Calculated properties

Task: estimate the RPBE ΔSCF on r²SCAN+rVV10 geometries result for a surface Ru atom (bonded to 9 Ru, and to Cl of the adsorbate; level with the adsorbate-free surface's top heavy atom; one of 5 alike) beside reacted Si(nPr)Cl3 (split into C3H7Cl2Si (on Ru) and Cl (on Ru)) on pristine ruthenium (0001) substrate (surface concentration Γ = 0.99 nm⁻²) (remark: its lab check passed, but had no case like this; other products may be lower).
Answer: Ru 3d5/2 XPS peak position on a Fermi-referenced binding-energy scale calibrated with one measured line 279.75 eV and Ru 3d5/2 binding energy shift relative to the substrate peak -0.25 eV